{"formula": "orthorhombic WVO₄ (tungsten vanadium oxide)", "sg": "Pmn2₁, No. 31", "xc": "DFT-PBE", "net moment [μB/atom]": 0.29}